DFT results

We ran DD-PBE0 on Cl on O's site in amorphous In-Ga-Zn oxide (In:Ga:Zn = 3:1:1) (at an O site originally bonded to Ga at 1.85 Å, Ga at 1.95 Å, In at 2.16 Å) (remark: a learned potential made the glass; not checked against measurements; one site in one model) and found that its energy change on filling the oxygen vacancy from ½Cl$_{2}$ (charge 0 before and +1 after, Fermi level at the conduction band edge, negative if favourable) is -2.54 eV and its energy change on filling the oxygen vacancy from ½Cl$_{2}$ (charge +2 before and +1 after, Fermi level at the conduction band edge, negative if favourable) is -0.79 eV. We ran DD-PBE0 on one Cl atom replacing one O atom in a-InGaZnO$_{4}$ (oxygen site, original nearest neighbors: Ga 1.83 Å, Zn 1.93 Å, Zn 1.96 Å) (remark: a learned potential made the glass; not checked against measurements; one site in one model) and found that its energy change on filling the oxygen vacancy from ½Cl$_{2}$ (charge 0 before and +1 after, Fermi level at the conduction band edge, negative if favourable) is -2.05 eV and its energy change on filling the oxygen vacancy from ½Cl$_{2}$ (charge +2 before and +1 after, Fermi level at the conduction band edge, negative if favourable) is -2.23 eV. We ran hybrid DFT (HSE06) on one F atom replacing one O atom in amorphous In-Ga-Zn oxide (In:Ga:Zn atomic ratio 3:2:1) (at the oxygen site whose three bonds to indium measured 2.08, 2.13 and 2.27 Å before defect formation) (remark: a learned potential made the glass; not checked against measurements; one site in one model) and found that its energy change on filling the oxygen vacancy from ½F$_{2}$ (charge 0 before and +1 after, Fermi level at the conduction band edge, negative if favourable) is -4.19 eV and its energy change on filling the oxygen vacancy from ½F$_{2}$ (charge +2 before and +1 after, Fermi level at the conduction band edge, negative if favourable) is -4.78 eV. When one F atom replacing one O atom in amorphous In-Ga oxide (In:Ga atomic ratio 3:1) (on a host O site, original nearest neighbours Ga (1.84 Å), Ga (1.88 Å) and In (2.18 Å)) is calculated with HSE06 (relaxed in HSE06) (remark: a learned potential made the glass; not checked against measurements; one site in one model), the energy change on filling the oxygen vacancy from ½F$_{2}$ (charge 0 before and +1 after, Fermi level at the conduction band edge, negative if favourable) is -4.42 eV and the energy change on filling the oxygen vacancy from ½F$_{2}$ (charge +2 before and +1 after, Fermi level at the conduction band edge, negative if favourable) is -4.23 eV. We ran DD-PBE0 on one N atom replacing one O atom in amorphous In-Ga-Zn oxide (In:Ga:Zn atomic ratio 2:1:1) (site mean) (remark: a learned potential made the glass; not checked against measurements, and a related check on crystals missed) and found that its energy change on filling the oxygen vacancy from ½N$_{2}$ (charge 0 before and -1 after, Fermi level at the conduction band edge, negative if favourable) is 0.08 eV and its energy change on filling the oxygen vacancy from ½N$_{2}$ (charge +2 before and -1 after, Fermi level at the conduction band edge, negative if favourable) is -0.73 eV. We ran hybrid DFT (HSE06) on one N atom replacing one O atom in amorphous In-Ga-Zn oxide (In:Ga:Zn atomic ratio 4:2:3) (at the oxygen site whose three bonds to indium measured 2.05, 2.10 and 2.11 Å before defect formation) (remark: a learned potential made the glass; not checked against measurements, and a related check on crystals missed; one site in one model) and found that its energy change on filling the oxygen vacancy from ½N$_{2}$ (charge 0 before and -1 after, Fermi level at the conduction band edge, negative if favourable) is 1.26 eV and its energy change on filling the oxygen vacancy from ½N$_{2}$ (charge +2 before and -1 after, Fermi level at the conduction band edge, negative if favourable) is 0.82 eV. When one Cl atom replacing one O atom in amorphous In-Ga-Zn oxide (In:Ga:Zn atomic ratio 1:4:1) (on a host O site, original nearest neighbours Ga (1.83 Å), Ga (1.87 Å) and In (2.25 Å)) is calculated with DFT (r2SCAN) (remark: a learned potential made the glass; not checked against measurements; one site in one model), the energy change on filling the oxygen vacancy from ½Cl$_{2}$ (charge 0 before and +1 after, Fermi level at the conduction band edge, negative if favourable) is -2.47 eV and the energy change on filling the oxygen vacancy from ½Cl$_{2}$ (charge +2 before and +1 after, Fermi level at the conduction band edge, negative if favourable) is -2.82 eV. When one F atom replacing one O atom in amorphous Ga-Zn oxide (Ga:Zn atomic ratio 1:5) (average over 4 sites with 1 Ga and 3 Zn in the first shell of the replaced oxygen) is calculated with hybrid DFT (HSE06) (remark: a learned potential made the glass; not checked against measurements), the energy change on filling the oxygen vacancy from ½F$_{2}$ (charge 0 before and +1 after, Fermi level at the conduction band edge, negative if favourable) is -3.93 eV and the energy change on filling the oxygen vacancy from ½F$_{2}$ (charge +2 before and +1 after, Fermi level at the conduction band edge, negative if favourable) is -4.97 eV. We ran DFT (r2SCAN) on one N atom replacing one O atom in amorphous In-Ga-Zn oxide (In:Ga:Zn atomic ratio 2:1:3) (O site originally coordinated by Ga (1.87 Å) and three Zn (1.97, 2.02 and 2.20 Å)) (remark: a learned potential made the glass; not checked against measurements, and a related check on crystals missed; one site in one model) and found that its energy change on filling the oxygen vacancy from ½N$_{2}$ (charge 0 before and -1 after, Fermi level at the conduction band edge, negative if favourable) is 0.40 eV and its energy change on filling the oxygen vacancy from ½N$_{2}$ (charge +2 before and -1 after, Fermi level at the conduction band edge, negative if favourable) is 1.53 eV. When one N atom replacing one O atom in amorphous In-Ga oxide (In:Ga atomic ratio 1:1) (on a host O site, original nearest neighbours Ga (1.88 Å), Ga (1.93 Å) and In (2.17 Å)) is calculated with HISS (remark: a learned potential made the glass; not checked against measurements, and a related check on crystals missed; one site in one model), the energy change on filling the oxygen vacancy from ½N$_{2}$ (charge 0 before and -1 after, Fermi level at the conduction band edge, negative if favourable) is -0.30 eV and the energy change on filling the oxygen vacancy from ½N$_{2}$ (charge +2 before and -1 after, Fermi level at the conduction band edge, negative if favourable) is -0.20 eV.